We ran r2SCAN on an O atom (bonded to 2 In, 1 Ga and 1 Zn; 2.66 Å from the defect) at interstitial H (charge +1; as a hydroxyl; nearest metals Zn at 2.4 Å, Zn at 2.4 Å, In at 2.6 Å, Zn at 2.7 Å and In at 2.9 Å) in amorphous InGaZnO4 (cooled at 3 K/ps) (remark: such values missed their lab check; a learned potential made the glass) and found that its ¹⁷O NMR quadrupolar coupling parameter C_Q is -2.61 MHz and its electric field gradient asymmetry parameter is 0.11.
We ran LAK on r²SCAN geometries on an O atom (bonded to 3 In and 1 Ga; 2.61 Å from the defect) at interstitial H (charge -1; as H on metal; nearest metals Ga at 1.5 Å, In at 2.3 Å, In at 2.9 Å, In at 3.1 Å and In at 3.3 Å) in amorphous indium gallium zinc oxide with an atomic ratio of In:Ga:Zn = 2:1:1 (remark: such values missed their lab check; a learned potential made the glass; usually not the lowest form at this charge; includes a lasting rearrangement of the glass) and found that its ¹⁷O NMR quadrupolar coupling parameter C_Q is -2.56 MHz.
When an O atom (bonded to 2 In and 1 Ga; 2.62 Å from the defect) at interstitial H (charge +1; as a hydroxyl; nearest metals In at 2.5 Å, In at 2.7 Å, In at 2.7 Å, In at 2.9 Å and In at 3.2 Å) in a-In-Ga-O (cation ratio In:Ga = 3:1) is calculated with HSE06 on r²SCAN geometries (remark: such values missed their lab check; a learned potential made the glass), the ¹⁷O NMR quadrupolar coupling parameter C_Q is -2.37 MHz.
When an O atom (bonded to 1 In and 2 Ga; 2.71 Å from the defect) at an O vacancy holding one H (charge -1; as H on metal; the missing O was bonded to 4 Ga; nearest metals Ga at 1.7 Å, Ga at 2.0 Å, Ga at 2.2 Å, Ga at 2.2 Å and Ga at 3.3 Å) in a-In-Ga-O (cation ratio In:Ga = 1:2) is calculated with HSE06 on r²SCAN geometries (remark: such values missed their lab check; a learned potential made the glass; it may ionize in a larger cell; metals trap two of the electrons, and in HSE06 such forms are almost never as stable as charge +1), the ¹⁷O NMR quadrupolar coupling parameter C_Q is 5.53 MHz.